{"compound": "AgLi2Sn", "space_group": "F-43m, cubic", "system": "r2SCAN-optimized geometry", "method": "r2SCAN + spin-orbit coupling + Boltzmann transport with a constant mean free path", "remark": "the same calculation in r2SCAN missed its lab check", "apparent carrier concentration from the magnitude of the mean Hall coefficient at 295 K [×10²² cm⁻³]": 2.50, "μ_Hall/ℓ (T = 295 K, MFP ℓ in nm) [cm² V⁻¹ s⁻¹]": 2.01}
{"compound": "amorphous multicomponent oxide with In, Ga and Zn cations in a mole ratio of 2:3:1", "system": "O atom (bonded to 1 In and 2 Ga; 2.85 Å from the defect) at interstitial H (charge -1; as H on metal; nearest metals Ga at 1.8 Å, In at 2.0 Å, Ga at 2.8 Å, Ga at 3.0 Å and Ga at 3.2 Å)", "method": "r2SCAN meta-GGA", "remark": "such values missed their lab check; a learned potential made the glass; usually not the lowest form at this charge", "NQCC C_Q for ¹⁷O [MHz]": 6.39, "quadrupolar asymmetry parameter η_Q": 0.18}
{"compound": "amorphous In-Ga-Zn oxide (In:Ga:Zn = 4:2:3)", "system": "O atom (bonded to 2 In and 1 Ga; 2.63 Å from the defect) at an O vacancy (charge 0; the missing O was bonded to 1 In, 1 Ga and 1 Zn; nearest metals Ga at 1.5 Å, In at 1.7 Å, Zn at 2.3 Å, In at 3.2 Å and Zn at 3.4 Å)", "method": "HSE06 on r2SCAN geometries", "remark": "such values missed their lab check; a learned potential made the glass", "NQCC C_Q for ¹⁷O [MHz]": 5.01}
{"compound": "amorphous oxide of In and Ga in the atomic ratio 1:1", "system": "O atom (bonded to 2 In and 1 Ga; 3.66 Å from the defect) at interstitial H (charge +1; as a hydroxyl; nearest metals In at 2.6 Å, In at 2.7 Å, Ga at 2.8 Å, In at 2.8 Å and Ga at 2.9 Å)", "method": "r2SCAN meta-GGA", "remark": "such values missed their lab check; a learned potential made the glass", "NQCC C_Q for ¹⁷O [MHz]": 5.68, "quadrupolar asymmetry parameter η_Q": 0.31}